Formula & System & Functional & Theoretical energy band gap [eV] \\
\hline
CuSr$_2$ & (110) slab, about 8 Å thick, with Pd for the outermost Cu & HSE06 & 0.00 \\